crystal  space group  case  method  remark  result
Li2MgB4  R-3m  spin-orbit: if heavy  isotropic Eliashberg theory in r2SCAN  -  isotropic Eliashberg T_c (r2SCAN, SOC-corrected where applicable) 8.7 K
YAgTe2  P3m1  -  r2SCAN+rVV10  -  V/N 31.3 Å³ per atom
Sc₄BiS₂  Cmcm  -  Ziman's formula (on r2SCAN's electron-phonon coupling, with PBEsol's spin-orbit correction)  -  temperature coefficient of the phonon-limited resistivity at room temperature (r2SCAN, with any spin-orbit correction) 0.368 % per K
PbMo₆O₁₂ (101̄0) surface  R3̄  -  r2SCAN  may be polar  surface energy γ 1.02 J m⁻²